compound, symmetry, case, method, isotropic hyperfine interaction with the oxygen-17 nucleus [MHz], anisotropic ¹⁷O hyperfine coupling constant b (A∥ = a + 2b) [MHz], ¹⁷O quadrupole coupling constant [MHz], spin-up minus spin-down electron count in the atom's Voronoi cell [electrons]
MgO (magnesia), Fm-3m, "Sc atom occupying a Mg lattice site next to a Sc atom occupying a Mg lattice site (Sc_{Mg}–Sc_{Mg}), charge +1, spin 1/2, about D2h symmetry, nucleus: O with 6 Mg at 2.06 to 2.11 Å, 4.73 Å from the atom with the most spin, mean of 4 alike", DD-PBE0 on HSE06 geometries, -0.46, -0.09, 0.09, 0.000